Computed values

Calculations on the CpNi(allyl) + SiCl4 → CpNiCl + SiCl3CH2CHCH2 exchange in the gas phase with PBE0-D3(BJ)//ωB97X-D3(BJ) (remark: not checked against measurements) yield a ΔH‡ (298 K, triplet path, vs. separated reactants) of 101.8 kJ mol⁻¹.
Calculations on the elementary step MoO2Cl2* → MoOCl2* + O* on the Si termination of tetragonal MoSi2(112) at 4.8 nm⁻² Cl precoverage (1.24 nm² of surface per periodic cell) with harmonic transition-state theory on optB88-vdW//rev-vdW-DF2 (remark: the same calculation in rev-vdW-DF2 missed its lab check on clean surfaces' barriers; the surface itself rearranges; the layer rearranges into a higher form than its reference, and a lower one may exist; the saddle has no imaginary mode on a rigid slab; may be too fast, as any rise to the separated fragments isn't counted) yield a log10 k_fwd (s⁻¹) at 200 °C of 9.1, a log10 k_fwd (s⁻¹) at 300 °C of 9.8 and a log10 k_fwd (s⁻¹) at 400 °C of 10.2.
Calculations on the dissociation of SiIN(C(CH3)(NCH(CH3)2))(CH(CH3)2)* into SiN(C(CH3)(NCH(CH3)2))(CH(CH3)2)* and I* on Co/Si-terminated CoSi2(110) with rev-vdW-DF2 (remark: this method missed its lab check; the barrier may be too low, as DFT didn't follow the whole path) yield a forward activation barrier from the adsorbed reactant of 0.23 eV.
With DD-r²SCAN, we obtain for a complex of Cl incorporated on the C sublattice and a missing Si atom (Cl_C–V_Si) in 4H-carborundum (hk pair with h on the Si sublattice and k on the C sublattice, net magnetic moment 1 μB when the charge is +2 and 2 μB when it is +1) (remark: the spin is unsure; may be a broken-symmetry spin state) a generalized coordinate change ΔQ, charge states +2/+1 of 0.87 amu^½ Å and a maximum atomic displacement between charge states +2 and +1 of 0.12 Å.
With transition-state theory with Eckart tunneling on r²SCAN-D4//ωB97X-D3(BJ), we obtain for the homogeneous gas-phase protolytic reaction between SiCl2(CH3)2 and HCl producing SiCl3CH3 and CH4 (remark: the same calculation in ωB97M-V missed its lab check on rates) a log10(k∞/cm³ molecule⁻¹ s⁻¹) at 100 °C of -37.2, a log10(k∞/cm³ molecule⁻¹ s⁻¹) at 200 °C of -32.2, a log10(k∞/cm³ molecule⁻¹ s⁻¹) at 300 °C of -28.8 and a log10(k∞/cm³ molecule⁻¹ s⁻¹) at 400 °C of -26.5.
With PBEsol on r²SCAN+rVV10 geometries, we obtain for a free-standing (101) slab of tetragonal (P42/nmc) HfO2 with 5 cation layers (indices for (a, b, c) = (3.6, 3.6, 5.2) Å, 1 NH3(ads) per 45 Å² on each side) (remark: not checked against measurements; the bare film is only metastable; it may have no barrier to the lower form; only metastable) a total-energy change on adsorption per NH3 added to the pristine slab (negative if stabilizing) of -1.340 eV.
Calculations on diffusion of interstitial Ar in cubic elemental tantalum (Ta) in Im-3m with PBEsol + harmonic transition-state theory on rescaled r²SCAN geometries and vibrations (remark: not checked against measurements; most of the impurity would be trapped at vacancies, so a measured diffusivity would be lower) yield a base-10 logarithm of the diffusivity D (m²/s) at 100 °C of -15.8, a base-10 logarithm of the diffusivity D (m²/s) at 400 °C of -11.9, a base-10 logarithm of the diffusivity D (m²/s) at 800 °C of -10.1, an effective activation energy of diffusivity, −kB d(ln D)/d(1/T), at 400 °C of 0.65 eV and a log₁₀ of the diffusivity prefactor in m²/s at 400 °C of -7.0.
Calculations on a complex of Nb incorporated on the Zr sublattice and interstitial H (Nb_Zr–H_i) in m-zirconium oxide (charge +1, spin 1/2, about C1 symmetry, nucleus: H with 1 O at 0.98 Å and 1 Nb at 2.34 Å, part of the defect, 2.34 Å from the atom with the most spin) with HSE06 hybrid DFT yield a ¹H isotropic hyperfine coupling constant of 16.1 MHz, a ¹H anisotropic hyperfine constant b (A∥ = a + 2b) of 5.40 MHz, a net unpaired spin inside the atomic Voronoi polyhedron of 0.017 electrons and a s-orbital spin population in the atom's PAW sphere of 0.004 electrons.
Calculations on a complex of O incorporated on the N sublattice and interstitial H (O_N–H_i) in h-boron nitride in P6_3/mmc (at the measured lattice, charge +1, spin 1/2, about Cs symmetry, nucleus: B with 1 H at 1.35 Å, 2 N at 1.45 Å and 1 O at 1.55 Å, 1.35 Å from the atom with the most spin) with r²SCAN on HSE06 geometries (remark: in a test radical the isotropic part was over 25% off the all-electron value) yield an isotropic ¹¹B hyperfine coupling constant of 5.43 MHz and a ¹¹B anisotropic hyperfine constant b (A∥ = a + 2b) of 12.1 MHz.
With LAK on r²SCAN geometries, we obtain for an O atom (bonded to 3 In and 1 Ga; 3.84 Å from the defect) at an O vacancy holding one H (charge -1; as H on metal; the missing O was bonded to 1 In, 1 Ga and 1 Zn; nearest metals In at 1.7 Å, Ga at 1.8 Å, Ga at 2.7 Å, Ga at 3.1 Å and In at 3.7 Å) in amorphous mixed oxide of indium, gallium and zinc in the atomic proportions 3:2:1 (remark: such values missed their lab check; a learned potential made the glass; metals trap two of the electrons, and in HSE06 such forms are almost never as stable as charge +1; includes a lasting rearrangement of the glass) a ¹⁷O quadrupole coupling C_Q (eQV_zz/h) of -1.93 MHz.
Calculations on a Zn atom (bonded to 5 O; 3.23 Å from the defect) at interstitial H (charge -1; as a hydroxyl; nearest metals Zn at 2.3 Å, Zn at 2.4 Å, Zn at 2.6 Å, Ga at 2.6 Å and Zn at 2.6 Å) in amorphous gallium zinc oxide with an atomic Ga:Zn ratio of 1:5 with HSE06 on r²SCAN geometries (remark: such values missed their lab check; a learned potential made the glass; metals trap two of the electrons, and in HSE06 such forms are almost never as stable as charge +1; includes a lasting rearrangement of the glass) yield a C_Q (e²qQ/h) of ⁶⁷Zn of -10.2 MHz.
Calculations on Cr diffusing by the vacancy mechanism in hexagonal zirconium boride (ZrB2) in P6/mmm (occupying the Zr lattice site, associated with a missing Zr atom) with PBEsol on r²SCAN geometries yield a μ(Cr) in the lowest-energy state of 1.21 Bohr magnetons.
With PBEsol ΔSCF on HSE06 geometries, we obtain for a Ga atom (bonded to 3 N at 1.91 to 1.93 Å and 1 O at 2.03 Å; bonded to the added O; 1.0 Å into the GaN from the interface at the Ga face (0001) of GaN) at an N vacancy with added O (charge +1; 1.6 Å into the GaN from the interface at the Ga face (0001) of GaN) in a stack of pseudomorphic Al0.25Ga0.75N on GaN(0001) (remark: atoms' shifts narrowly missed their lab check; one small model of the interface; the alloy is an ordered stand-in) an EB(Ga 2p) − ⟨EB⟩(Ga 2p inside defect-free GaN) of 0.89 eV, an initial-state Ga 2p CLS vs. the mean line of the defect-free GaN interior of 0.82 eV and a core-hole relaxation part of the Ga 2p chemical shift with respect to the mean line inside the defect-free GaN of 0.07 eV.
Calculations on an H atom (of a hydroxyl; nearest O at 0.978 and 2.08 Å; its O has Ga at 1.96 Å (which has 5 O), In at 2.17 Å (4 O)) at interstitial H (charge -1; as a hydroxyl; nearest metals Ga at 2.4 Å, In at 2.8 Å, Ga at 2.9 Å, Ga at 3.1 Å and Ga at 3.4 Å) in amorphous In-Ga oxide (In:Ga = 1:2) with LAK on r²SCAN geometries (remark: such values missed their lab check, which had only other elements; a learned potential made the glass; metals trap two of the electrons, and in HSE06 such forms are almost never as stable as charge +1) yield a nuclear quadrupole coupling constant C_Q of ²H of 0.259 MHz and an EFG asymmetry parameter η of 0.07.
Calculations on vacant O site near the boundary between non-crystalline La2O3 and non-crystalline SiO2 (2.4 Å into the a-La2O3 from interface 1) with HISS (remark: one site in one model; the glass itself may hold the carrier; the same calculation in HSE06 missed its lab check) yield a (+1/0) charge transition level above the a-La2O3 VBM of 4.38 eV and a (0/-1) charge transition level above the a-La2O3 VBM of 4.86 eV.
With HSE06 hybrid DFT, we obtain for interstitial P in Al8SbAs7 in F-43m (an ordered alloy) a nearest-neighbour P–Al distance, charge state +1 of 2.24 Å, a nearest-neighbour P–As distance, charge state 0 of 2.25 Å and a nearest-neighbour P–Al distance, charge state -1 of 2.26 Å.
Calculations on a parallel MgCl2/SnS2 bilayer (MgCl2 on top) in AbC CaB stacking (stacking listed bottom to top, anions in uppercase, layers strained to a common in-plane lattice constant) with optB86b-vdW (remark: not checked against measurements) yield an energy difference ΔE from the AbC AbC configuration of 56.81 meV per unit cell, a spacing of the atomic planes bounding the van der Waals gap of 3.653 Å and a change in electrostatic potential from the bottom vacuum to the top vacuum of 54.2 mV.
Calculations on interstitial Ta (Ta_i) in beta-trisilicon tetranitride (spin-polarized, total moment 3 μB at charge state +2 and 2 μB at charge state +1) with DD-r²SCAN yield an E(+1/+2) - E_VBM of 3.79 eV and an E_CBM - E(+1/+2) of 3.16 eV.
Calculations on a surface Ti atom (bonded to 5 N, and to Cl of the adsorbate; 0.1 Å below the adsorbate-free surface's top heavy atom; one of 2 alike) beside intact adsorbed SiCl2 on bare (100) face of TiN (θ = 0.86 nm⁻²) with PBEsol ΔSCF on r²SCAN+rVV10 geometries (remark: its lab check passed, but had no case like this) yield a ΔBE(Ti 2p3/2) vs. the substrate peak of 0.00 eV.
Calculations on N at a vacancy trap on the C sublattice of cubic niobium(IV) carbide (NbC) in Fm-3m (nearest neighbors of N: 6 Nb) with r2SCAN meta-GGA (remark: not checked against measurements) yield an Eb of interstitial N to the vacancy (no ZPE, Eb > 0 for attraction) of 4.83 eV and a vacancy trapping energy of interstitial nitrogen with zero-point correction (positive when trapping is favorable) of 4.89 eV.
Calculations on the abstraction reaction Hf(CH3O)4 + O → Hf(CH3O)3(HCHO) + OH in the gas phase with transition-state theory with Eckart tunneling on r²SCAN-D4//ωB97X-D3(BJ) (remark: not checked against measurements; overstated, as the saddle lies below the reactants) yield a log10(k∞/cm³ molecule⁻¹ s⁻¹) at 100 °C of -9.2, a log10(k∞/cm³ molecule⁻¹ s⁻¹) at 200 °C of -9.2, a log10(k∞/cm³ molecule⁻¹ s⁻¹) at 300 °C of -9.2 and a log10(k∞/cm³ molecule⁻¹ s⁻¹) at 400 °C of -9.1.
Calculations on the band of the Hf-O stretch of OH bonded to Hf (the higher in wavenumber of 2 such; one mode per cell) at the reacting site after the step O-H* + O-Hf(OH)3* → (O)2Hf(OH)2* + H2O (earlier: HfCl4 binds at O-H and loses Cl as HCl, then H2O replaces the grafted group's Cl with OH, releasing HCl (three times)) on a-SiO2 (4.1 OH/nm²) (cell covering 1.5 square nanometres) with rev-vdW-DF2 (remark: such values missed their lab check in r2SCAN+rVV10; one small patch, and a learned potential made the glass; the product may have lower forms) yield a harmonic normal-mode frequency of 703 cm⁻¹.
Calculations on cleavage along a (111) plane doped with Ge at Ir sites in cubic iridium (Ir) in Fm-3m (3.91 Ge atoms/nm² (1 per 4 primitive surface cells), charge-neutral supercell, cleaved between atomic layers 2.22 Å apart) with r²SCAN+rVV10 on r²SCAN geometries (remark: not checked against measurements) yield a change in the work of rigid separation from the pure host value, per germanium atom of -1.04 eV, a σ_max of the rigid traction–separation curve (estimated at the r²SCAN peak position) of 39.1 GPa and a relative change in cohesive strength vs. the pure crystal (estimated at the r2SCAN peak-stress separation) of -13.3 %.
With DD-PBE0 on HSE06 geometries, we obtain for Ca incorporated on the Al sublattice (Ca_Al) in alpha-aluminium oxide (charge 0, spin 1/2, about C1 symmetry, nucleus: Al with 6 O at 1.80 to 2.03 Å, 1.96 Å from the atom with the most spin) (remark: the isotropic part lacks core polarization) a ²⁷Al isotropic hyperfine coupling constant of -15.7 MHz and an axial part b of the aluminum-27 hyperfine interaction (A∥ = A_iso + 2b) of -0.53 MHz.
Calculations on Au incorporated on the Ga sublattice (Au_Ga) in monoclinic indium gallium zinc oxide (InGaZnO4) in P2/m (Ga and Zn ordered in rows, charge -1, spin 1/2, about Cs symmetry, nucleus: O with 2 Zn at 1.90 Å, 1 Ga at 1.94 Å and 1 Au at 2.35 Å, 2.35 Å from the atom with the most spin) with HSE06 hybrid DFT yield a ¹⁷O A_iso of -28.9 MHz, an anisotropic part b of the ¹⁷O hyperfine interaction (A∥ = a_iso + 2b) of -10.3 MHz, a ¹⁷O quadrupolar coupling constant CQ of 0.78 MHz, an EFG asymmetry parameter η of 0.70, a net unpaired spin inside the atomic Voronoi polyhedron of 0.058 electrons and a s-orbital spin population in the atom's PAW sphere of 0.004 electrons.
Calculations on AlN(0001), with NH2 on three in four of the top Al atoms and NH3 on the rest, after adsorbing 2.0 HCl per nm² (1.00 nm² cell) with r²SCAN+rVV10 (remark: a rebuilt layer, which a real surface needn't reach; the polar slab has an unscreened field) yield a mean net atomic charge (Bader) of added H with 1 N neighbours of 0.38 e and an average H–N bond length of added H bonded to 1 N of 1.026 Å.
Calculations on a complex of Al incorporated on the Si sublattice and Y incorporated on the Hf sublattice (Al_Si–Y_Hf) in zircon-type hafnium(IV) silicate (charge -1, spin 1/2, about Cs symmetry, nucleus: Si with 4 O at 1.62 to 1.63 Å, 3.49 Å from the atom with the most spin, mean of 2 alike) with HSE06 hybrid DFT yield a net unpaired spin inside the atomic Voronoi polyhedron of 0.000 electrons.
With DLPNO-CCSD(T)/CBS//B3LYP-D4 plus ωB97M-V/SMD solvation, we obtain for the aqueous-phase reaction between H2O and Si(OH)2(CH2OH)(OSiH3) forming Si(OH)3(CH2OH) and SiH3(OH) (1 M undissociated species in pure water, implicit solvent only) (remark: checked against only a few measurements) a Gibbs free energy of reaction at 25 °C of 8.3 kJ mol⁻¹.
With LAK on r²SCAN geometries, we obtain for an O atom (neighbours Zn at 1.83 Å (which has 3 O), Zn at 2.07 Å (4 O), Zn at 2.08 Å (4 O), Zn at 2.09 Å (4 O); 2.38 Å from the defect) at an O vacancy (charge +2; the missing O was bonded to 1 In and 3 Zn; nearest metals Zn at 2.1 Å, Zn at 2.3 Å, In at 2.6 Å, Zn at 2.9 Å and Zn at 2.9 Å) in amorphous In-Zn oxide (In:Zn = 1:2) (remark: such values missed their lab check; a learned potential made the glass) a ¹⁷O quadrupole coupling C_Q (eQV_zz/h) of 3.96 MHz and an EFG asymmetry parameter η of 0.37.
Calculations on an O atom (bonded to 2 In and 1 Ga at 1.77 to 2.15 Å) in amorphous indium gallium oxide with an atomic In:Ga ratio of 1:1 (melt-quench model no. 5, without defects) with r²SCAN with semicore states (remark: such values missed their lab check; a learned potential made the glass) yield a ¹⁷O quadrupole coupling C_Q (eQV_zz/h) of 5.57 MHz.
Calculations on an O atom (bonded to 1 In and 2 Ga; 3.97 Å from the defect) at interstitial H (charge +1; as a hydroxyl; nearest metals Ga at 2.5 Å, Zn at 2.6 Å, Zn at 2.8 Å, In at 2.9 Å and In at 2.9 Å) in amorphous mixed oxide of indium, gallium and zinc in the atomic proportions 2:3:1 with HSE06 on r²SCAN geometries (remark: such values missed their lab check; a learned potential made the glass) yield a ¹⁷O quadrupole coupling C_Q (eQV_zz/h) of 5.17 MHz.
Calculations on Bi adatom on clean wz-ZnO(10-10), single-adatom limit (without surface reaction) with r²SCAN+rVV10 (remark: this method missed its lab check) yield an adsorption energy relative to the isolated gas-phase atom (positive = exothermic) of 1.57 eV.